Formula & Symmetry & Theory & Result \\
\hline
SrVTeO6 & P-31c & r2SCAN & energy offset ΔE to the next same-spin valence band 0.00 eV \\
Cs3VF6 & R-3m & r2SCAN+U & energy offset ΔE to the next same-spin valence band 0.00 eV \\
orthorhombic Zn3Fe2O7 & Cmc21 & r2SCAN+U & energy offset ΔE to the next same-spin valence band 0.00 eV \\
monoclinic CdNpO2(TeO3)2 & C2/m & r2SCAN+rVV10 & energy offset ΔE to the next same-spin valence band 0.49 eV \\
Ba2SrCr2O6 & I4/mmm & r2SCAN+U & energy offset ΔE to the next same-spin valence band 0.10 eV \\
ZnMn2(PO4)2·H2O & P21/c & r2SCAN+U & energy offset ΔE to the next same-spin valence band 0.00 eV \\
rhombohedral Tl3Sc3US8 & R-3m & r2SCAN+rVV10 & energy offset ΔE to the next same-spin valence band 0.01 eV \\
hexagonal RaTcO3 & P63/mmc & r2SCAN & energy offset ΔE to the next same-spin valence band 0.00 eV \\
orthorhombic LaCmZr2O7 & Imma & r2SCAN & energy offset ΔE to the next same-spin valence band 0.36 eV \\
tetragonal PdAlCr4S8 & I-4m2 & r2SCAN & energy offset ΔE to the next same-spin valence band 0.00 eV \\
Rb3Ag2MgF9 & P-3m1 & r2SCAN & energy offset ΔE to the next same-spin valence band 0.11 eV \\
rhombohedral RbNiVO4 & R-3 & r2SCAN+U & energy offset ΔE to the next same-spin valence band 0.22 eV \\
monoclinic Ba3Sr5MnTi7O24 & Cm & r2SCAN+U & energy offset ΔE to the next same-spin valence band 0.01 eV \\
triclinic Ca4MnFe3Si10O30 & P1 & r2SCAN+U & energy offset ΔE to the next same-spin valence band 0.00 eV \\
monoclinic CaLaFeSnO6 & Pc & r2SCAN+U & energy offset ΔE to the next same-spin valence band 0.00 eV \\
monoclinic NaLiPdF5 & C2/c & r2SCAN & energy offset ΔE to the next same-spin valence band 0.00 eV \\
trigonal CoVAsO6 & P-31c & r2SCAN+U & energy offset ΔE to the next same-spin valence band 0.03 eV \\
monoclinic Na3Fe2(PO4)3 & C2/c & r2SCAN+U & energy offset ΔE to the next same-spin valence band 0.03 eV \\
rhombohedral Cs3Tl3VBr8 & R-3m & r2SCAN+U+rVV10 & energy offset ΔE to the next same-spin valence band 0.00 eV \\
Ca3Mn2O7 & I4/mmm & r2SCAN+U & energy offset ΔE to the next same-spin valence band 0.05 eV \\
trigonal AgNiIrF6 & P-31c & r2SCAN+U & energy offset ΔE to the next same-spin valence band 0.00 eV \\
BaSb(PO4)2 & P-3 & r2SCAN & energy offset ΔE to the next same-spin valence band 2.27 eV \\
monoclinic Li3CeNp2S6 & C2/m & r2SCAN & energy offset ΔE to the next same-spin valence band 0.29 eV; energy spacing ΔE between the α- and β-spin valence-band tops 2.23 eV \\
trigonal RbScVCl6 & P-31c & r2SCAN+U+rVV10 & energy offset ΔE to the next same-spin valence band 0.00 eV; energy spacing ΔE between the α- and β-spin valence-band tops 2.40 eV \\